Computed values

GaAs (F-43m) with Cl on 3.12% of the As sites (6.9×10²⁰ cm⁻³), periodic array of neutral dopants, at the undoped r2SCAN lattice, site symmetry mm2, no spin-orbit coupling
functional: LAK on r2SCAN geometries
remark: not checked against measurements
L-valley offset from the conduction band edge in the undoped material: 0.269 eV
shift of the L-point conduction band valley relative to E<sub>C</sub> after doping: -0.075 eV

SiGe:Be (F-43m, N_Be = 7.3×10²⁰ cm⁻³, 3.12% of Ge sites), chemically ordered alloy, periodic neutral impurities, r2SCAN lattice of the undoped host, spin-orbit coupling neglected
functional: TASK on r2SCAN geometries
remark: not checked against measurements
L-valley offset from the conduction band edge in the undoped material: 0.541 eV
shift of the L-point conduction band valley relative to E<sub>C</sub> after doping: 0.017 eV

Si-substituted AlSb (F-43m, Sb-site dopant fraction 6.25%, dopant concentration 1.1×10²¹ cm⁻³), ordered neutral dopants, r2SCAN+rVV10 lattice parameters of the pristine host, spin-orbit coupling neglected
functional: HSE06 on r2SCAN geometries
remark: not checked against measurements
L-valley offset from the conduction band edge in the undoped material: 0.191 eV
shift of the L-point conduction band valley relative to E<sub>C</sub> after doping: 0.003 eV
position of the Γ conduction-band minimum relative to E<sub>c</sub> before doping: 0.524 eV
conduction valley shift (E<sub>Γ</sub> − E<sub>c</sub>)_doped − (E<sub>Γ</sub> − E<sub>c</sub>)_undoped: -0.001 eV

ZnTe (F-43m) with In on 1.56% of the Zn sites (2.8×10²⁰ cm⁻³), periodic array of neutral dopants, at the undoped r2SCAN+rVV10 lattice, no spin-orbit coupling
functional: LAK on r2SCAN geometries
remark: not checked against measurements
L-valley offset from the conduction band edge in the undoped material: 0.255 eV
shift of the L-point conduction band valley relative to E<sub>C</sub> after doping: 0.016 eV